Q: What does HSE06 give for KNaRhO3 in C2/m?
A: The magnitude of the largest Rh magnetic moment within atomic spheres is 0.58 Bohr magnetons and the magnitude of the largest O magnetic moment within atomic spheres is 0.12 Bohr magnetons.

Q: What does HSE06 give for trigonal CaMnSbO6 in P-31c?
A: The magnitude of the largest Mn magnetic moment within atomic spheres is 2.69 Bohr magnetons and the magnitude of the largest O magnetic moment within atomic spheres is 0.54 Bohr magnetons.